Simulation summary

Pb₂SSe (11-20) surface [R-3m], t_film = 6.4 Å; WC (remark: doubtful: it includes the strain energy of another functional's geometry); surface energy: 0.68 J/m2